Simulation summary

lithium indium oxide (R-3m) was studied in HSE, where its cell volume per atom equals 11 Å³/atom.
Within r²SCAN, Ag<sub>2</sub>SrGeS<sub>3</sub>Se (P1) is found to have a formation enthalpy of -0.9 eV per atom.
Within PET-OMAD-S (machine-learned potential), Ag<sub>2</sub>AuZr (I-4m2) is found to have a formation enthalpy of -0.2 eV per atom.
Sc<sub>2</sub>Ca<sub>3</sub>O<sub>6</sub> (I4/mmm) (P = 6 GPa) was studied in GGA-PBEsol, where its cell volume per atom equals 13 Å³/atom.
strontium carbonate (R32) was studied in HSE, where its calculated E<sub>g</sub> equals 6.4 eV.
Within r²SCAN, NiAgIn (Imma) is found to have a ρ of 8.480 g/cc, an average nearest-neighbor distance of 2.626 Å, a unit-cell parameter a of 5.574 Å, a lattice parameter b of 6.498 Å, a c lattice constant of 6.085 Å and an average of the 10 shortest interatomic distances from the Ag site of 2.866 Å.
Sr2Fe2OS2Cl2 (I4/mmm) was studied in GGA-PBEsol, where its magnetic moment per atom equals 0.9 Bohr magnetons per atom.
MgMn3Se3Te (P3m1) was studied in MACE-MPA-0 (machine-learned potential) (remark: not the ground state), where its bulk elastic modulus equals 43 GPa.
Within HSE, ZnRuLaB<sub>2</sub> (I-4m2) is found to have a formation enthalpy of -0.2 eV per atom.
Within HSEsol, ZnCuAgBa (R3m) is found to have a calculated E<sub>g</sub> of 0.0 eV.
HgCd<sub>3</sub>Se<sub>4</sub> (P-43m) was studied in PBEsol+D3(BJ) (remark: doubtful: it includes the strain energy of another functional's geometry), where its enthalpy of mixing ΔH<sub>mix</sub> from the F-43m end members CdSe and HgSe equals 3.613 meV/atom.
Within GGA-PBEsol, Sc<sub>4</sub>N<sub>3</sub> (Pm-3m) (remark: without LO-TO splitting) is found to have a highest optical phonon frequency at Γ of 501 cm⁻¹.